Calculated properties

Crystal, Symmetry, Case, expt., Method, Remark, Result
CrTe, Fm-3m, -, "CrTe (B8_1 (NiAs type), P63/mmc): resistivity 500 μΩ cm (298 K)", "phonons alone in PBEsol, with the spins held in order, at 300 K", -, phonon-limited resistivity at 300 K 18.08 μΩ cm; phonon-limited mean free path of electrons at 300 K 12.1 nm
Ca₃GaN, "Pm3̄m, cubic", spin-orbit: if heavy, -, "phonons alone in r2SCAN, at 300 K", -, "phonon-limited resistivity at 300 K 37.01 μΩ cm; mean free path of electrons at 300 K in r2SCAN, with any correction for spin-orbit coupling 4.9 nm"
HfZr3N4, Pm-3m, spin-orbit: if heavy, -, "the Boltzmann equation for a metal (on r2SCAN's electron-phonon coupling, with PBEsol's spin-orbit correction)", -, "phonon-limited resistivity at 300 K 14.91 μΩ cm; phonon-limited resistivity at 300 K along the best direction in r2SCAN, with any correction for spin-orbit coupling 14.91 μΩ cm; ratio of the highest to the lowest resistivity by direction in r2SCAN, with any correction for spin-orbit coupling 1.00; mean free path of electrons at 300 K in r2SCAN, with any correction for spin-orbit coupling 4.7 nm; Drude lifetime of the electrons at 300 K in r2SCAN, with any correction for spin-orbit coupling 4.2 fs; resistivity at 300 K of a square wire 8 nm wide in r2SCAN, with any correction for spin-orbit coupling 21.3 μΩ cm"
Ta₃NbTc₄, "Im3̄m, cubic", spin-orbit: if heavy, -, "the Boltzmann equation for a metal (on r2SCAN's electron-phonon coupling, with PBEsol's spin-orbit correction)", -, "phonon-limited resistivity at 300 K 4.18 μΩ cm; phonon-limited resistivity at 300 K along the best direction in r2SCAN, with any correction for spin-orbit coupling 4.18 μΩ cm; ratio of the highest to the lowest resistivity by direction in r2SCAN, with any correction for spin-orbit coupling 1.00; mean free path of electrons at 300 K in r2SCAN, with any correction for spin-orbit coupling 43.5 nm; Drude lifetime of the electrons at 300 K in r2SCAN, with any correction for spin-orbit coupling 41.4 fs; resistivity at 300 K of a square wire 8 nm wide in r2SCAN, with any correction for spin-orbit coupling 23.3 μΩ cm"
GdFeNi₂, "R3̄m, rhombohedral", -, -, "phonons alone in PBEsol, with the spins held in order, at 300 K", -, phonon-limited resistivity at 300 K 49.34 μΩ cm; phonon-limited mean free path of electrons at 300 K 7.7 nm
Hf₃C₂N, "I4/mmm, tetragonal", spin-orbit: if heavy, -, "the Boltzmann equation for a metal (on r2SCAN's electron-phonon coupling, with PBEsol's spin-orbit correction)", -, "phonon-limited resistivity at 300 K 12.98 μΩ cm; phonon-limited resistivity at 300 K along the best direction in r2SCAN, with any correction for spin-orbit coupling 12.90 μΩ cm; ratio of the highest to the lowest resistivity by direction in r2SCAN, with any correction for spin-orbit coupling 1.01; mean free path of electrons at 300 K in r2SCAN, with any correction for spin-orbit coupling 11.6 nm; Drude lifetime of the electrons at 300 K in r2SCAN, with any correction for spin-orbit coupling 11.6 fs; resistivity at 300 K of a square wire 8 nm wide in r2SCAN, with any correction for spin-orbit coupling 23.4 μΩ cm"
CaCo₂, "Fd3̄m, cubic", -, -, "phonons alone in PBEsol, with the spins held in order, at 300 K", -, phonon-limited resistivity at 300 K 36.17 μΩ cm; phonon-limited mean free path of electrons at 300 K 7.2 nm
Fe₂Al, "P3̄m1, trigonal", -, -, "phonons alone in PBEsol, with the spins held in order, at 300 K", -, phonon-limited resistivity at 300 K 8.01 μΩ cm; phonon-limited mean free path of electrons at 300 K 14.7 nm
TiMoC₂, "P6₃/mmc, hexagonal", spin-orbit: if heavy, -, "phonons alone in r2SCAN, at 300 K", -, "phonon-limited resistivity at 300 K 48.82 μΩ cm; mean free path of electrons at 300 K in r2SCAN, with any correction for spin-orbit coupling 10.9 nm"
Mn₃FeBi₄, "P3̄m1, trigonal", -, -, "phonons alone in PBEsol, with the spins held in order, at 300 K", relaxed again to a volume 11% smaller than its try's, phonon-limited resistivity at 300 K 23.05 μΩ cm; phonon-limited mean free path of electrons at 300 K 8.0 nm
Sc₃MgB₈, "P6/mmm, hexagonal", spin-orbit: if heavy, -, "phonons alone in r2SCAN, at 300 K", -, "phonon-limited resistivity at 300 K 16.21 μΩ cm; mean free path of electrons at 300 K in r2SCAN, with any correction for spin-orbit coupling 8.8 nm"
Li₂CuSn, "F4̄3m, cubic", spin-orbit: if heavy, -, "the Boltzmann equation for a metal (on r2SCAN's electron-phonon coupling, with PBEsol's spin-orbit correction)", -, "phonon-limited resistivity at 300 K 7.69 μΩ cm; phonon-limited resistivity at 300 K along the best direction in r2SCAN, with any correction for spin-orbit coupling 7.69 μΩ cm; ratio of the highest to the lowest resistivity by direction in r2SCAN, with any correction for spin-orbit coupling 1.00; mean free path of electrons at 300 K in r2SCAN, with any correction for spin-orbit coupling 15.4 nm; Drude lifetime of the electrons at 300 K in r2SCAN, with any correction for spin-orbit coupling 14.1 fs; resistivity at 300 K of a square wire 8 nm wide in r2SCAN, with any correction for spin-orbit coupling 20.6 μΩ cm"
Nb₂CAs MAX phase, "P6₃/mmc, hexagonal", spin-orbit: if heavy, "resistivity 130 μΩ cm (211 MAX phase, 300 K)", "phonons alone in r2SCAN, at 300 K", -, "phonon-limited resistivity at 300 K 18.09 μΩ cm; mean free path of electrons at 300 K in r2SCAN, with any correction for spin-orbit coupling 7.3 nm"
Sc₃P₂S, "P6₃/mmc, hexagonal", spin-orbit: if heavy, -, "phonons alone in r2SCAN, at 300 K", -, "phonon-limited resistivity at 300 K 16.97 μΩ cm; mean free path of electrons at 300 K in r2SCAN, with any correction for spin-orbit coupling 15.0 nm"
Ti₅Si₃B, "P6₃/mcm, hexagonal", spin-orbit: if heavy, -, "phonons alone in r2SCAN, at 300 K", -, phonon-limited resistivity at 300 K 78.93 μΩ cm; mean free path of electrons at 300 K 2.2 nm
NiPdCu₆Be, "I4mm, tetragonal", spin-orbit: if heavy, -, "phonons alone in r2SCAN, at 300 K", -, "phonon-limited resistivity at 300 K 3.56 μΩ cm; mean free path of electrons at 300 K in r2SCAN, with any correction for spin-orbit coupling 27.6 nm"
orthorhombic Cu₃Ge, -, spin-orbit: if heavy, -, "phonons alone in r2SCAN, at 300 K", -, "phonon-limited resistivity at 300 K 7.44 μΩ cm; mean free path of electrons at 300 K in r2SCAN, with any correction for spin-orbit coupling 13.2 nm"
LiSrAl₂, "Cmcm, orthorhombic", spin-orbit: if heavy, -, "phonons alone in r2SCAN, at 300 K", -, "phonon-limited resistivity at 300 K 31.52 μΩ cm; mean free path of electrons at 300 K in r2SCAN, with any correction for spin-orbit coupling 8.0 nm"
Sc3CS2, C2/m, spin-orbit: if heavy, -, "phonons alone in r2SCAN, at 300 K", -, "phonon-limited resistivity at 300 K 21.14 μΩ cm; mean free path of electrons at 300 K in r2SCAN, with any correction for spin-orbit coupling 8.7 nm"
Y2NiRh, Fm-3m, spin-orbit: if heavy, -, "phonons alone in r2SCAN, at 300 K", -, "phonon-limited resistivity at 300 K 7.84 μΩ cm; mean free path of electrons at 300 K in r2SCAN, with any correction for spin-orbit coupling 14.0 nm"
MnCu₃, "P4/mmm, tetragonal", -, -, "phonons alone in PBEsol, with the spins held in order, at 300 K", -, phonon-limited resistivity at 300 K 24.15 μΩ cm; phonon-limited mean free path of electrons at 300 K 10.9 nm
Co₇Pt, "Fm3̄m, cubic", -, -, "phonons alone in PBEsol, with the spins held in order, at 300 K", -, phonon-limited resistivity at 300 K 4.04 μΩ cm; phonon-limited mean free path of electrons at 300 K 42.2 nm
CoBe₈Ga, "R3̄m, rhombohedral", spin-orbit: if heavy, -, "phonons alone in r2SCAN, at 300 K", -, "phonon-limited resistivity at 300 K 28.72 μΩ cm; mean free path of electrons at 300 K in r2SCAN, with any correction for spin-orbit coupling 6.3 nm"
Fe₈Co₇Ni, "Pm3̄m, cubic", -, -, "phonons alone in PBEsol, with the spins held in order, at 300 K", -, phonon-limited resistivity at 300 K 2.97 μΩ cm; phonon-limited mean free path of electrons at 300 K 47.8 nm
Co5Si9P, I-4, spin-orbit: if heavy, -, "phonons alone in r2SCAN, at 300 K", -, "phonon-limited resistivity at 300 K 10.27 μΩ cm; mean free path of electrons at 300 K in r2SCAN, with any correction for spin-orbit coupling 12.0 nm"
Heusler MgNi₂Sn, -, spin-orbit: if heavy, -, "the Boltzmann equation for a metal (on r2SCAN's electron-phonon coupling, with PBEsol's spin-orbit correction)", -, "phonon-limited resistivity at 300 K 8.72 μΩ cm; phonon-limited resistivity at 300 K along the best direction in r2SCAN, with any correction for spin-orbit coupling 8.72 μΩ cm; ratio of the highest to the lowest resistivity by direction in r2SCAN, with any correction for spin-orbit coupling 1.00; mean free path of electrons at 300 K in r2SCAN, with any correction for spin-orbit coupling 12.9 nm; Drude lifetime of the electrons at 300 K in r2SCAN, with any correction for spin-orbit coupling 13.3 fs; resistivity at 300 K of a square wire 8 nm wide in r2SCAN, with any correction for spin-orbit coupling 21.5 μΩ cm"
Ta2N, Pnnm, spin-orbit: if heavy, Ta2N (hexagonal): resistivity 263 μΩ cm, "the Boltzmann equation for a metal (on r2SCAN's electron-phonon coupling, with PBEsol's spin-orbit correction)", -, "phonon-limited resistivity at 300 K 23.49 μΩ cm; phonon-limited resistivity at 300 K along the best direction in r2SCAN, with any correction for spin-orbit coupling 16.50 μΩ cm; ratio of the highest to the lowest resistivity by direction in r2SCAN, with any correction for spin-orbit coupling 2.52; mean free path of electrons at 300 K in r2SCAN, with any correction for spin-orbit coupling 5.3 nm; Drude lifetime of the electrons at 300 K in r2SCAN, with any correction for spin-orbit coupling 7.8 fs; resistivity at 300 K of a square wire 8 nm wide in r2SCAN, with any correction for spin-orbit coupling 25.8 μΩ cm"
Fe₄Co₃, "I4/mmm, tetragonal", -, -, "phonons alone in PBEsol, with the spins held in order, at 300 K", -, phonon-limited resistivity at 300 K 2.54 μΩ cm; phonon-limited mean free path of electrons at 300 K 62.0 nm
LiTi₃N₄, "Pm3̄m, cubic", spin-orbit: if heavy, -, "phonons alone in r2SCAN, at 300 K", -, "phonon-limited resistivity at 300 K 23.76 μΩ cm; mean free path of electrons at 300 K in r2SCAN, with any correction for spin-orbit coupling 7.0 nm"
NaMn₂Ge₂, "I4/mmm, tetragonal", -, -, "phonons alone in PBEsol, with the spins held in order, at 300 K", relaxed again to an a axis 6% shorter than its try's, phonon-limited resistivity at 300 K 47.09 μΩ cm; phonon-limited mean free path of electrons at 300 K 5.6 nm
Fe₂Co₃Al, "Cmmm, orthorhombic", -, -, "phonons alone in PBEsol, with the spins held in order, at 300 K", -, phonon-limited resistivity at 300 K 5.48 μΩ cm; phonon-limited mean free path of electrons at 300 K 26.9 nm
Ti₃B₄N, "R3̄m, rhombohedral", spin-orbit: if heavy, -, "phonons alone in r2SCAN, at 300 K", -, "phonon-limited resistivity at 300 K 21.70 μΩ cm; mean free path of electrons at 300 K in r2SCAN, with any correction for spin-orbit coupling 6.5 nm"